Simulation summary

crystal; functional; remark; nearest-neighbor Pt distance at the saddle point of the minimum-barrier hop [angstrom]; height above the topmost atom of the clean surface at the saddle point of the lowest-barrier hop [angstrom]; net Bader charge at the saddle point of the lowest-energy hopping path [e]; abs(μ_spin) on the adatom (Hirshfeld, easiest-hop saddle) [Bohr magnetons]
single sodium atom on the (111) face of platinum; r2SCAN+rVV10; the program warned about an electronic state; 2.84; 2.46; 0.88; 0.00